First-principles data

perovskite SrHfO3 with 1 Bi for Sr and 1 Na for Sr in 8 formula units, lowest arrangement found, stress-free, space group P1, pseudocubic axes a ≤ b ≤ c
functional: GGA-PBEsol
remark: not checked against measurements; functionals give different space groups; includes local shifts around the defects
mean polar displacement of Hf along a: 0.016 Å
mean polar displacement of Hf along b: 0.018 Å
mean polar displacement of Hf along c: 0.014 Å